Simulation summary

Compound; System; Theory; Remark; ¹⁷O quadrupole coupling constant (C_Q) [MHz]; Asymmetry ηQ of the quadrupole coupling tensor
glassy InGaZnO4; "O atom (of a hydroxyl; neighbours In at 2.19 Å (which has 6 O), In at 2.21 Å (5 O), In at 2.30 Å (5 O); H at 0.971 Å; 0.97 Å from the defect) at an O vacancy holding two H (charge +2; as one H on metal and a hydroxyl; the missing O was bonded to 2 Ga and 1 Zn; nearest metals Ga at 2.0 Å, Zn at 2.1 Å, Ga at 2.5 Å, Ga at 3.1 Å and In at 3.4 Å)"; HSE06 on r2SCAN geometries; "such values missed their lab check; a learned potential made the glass"; -5.57; 0.40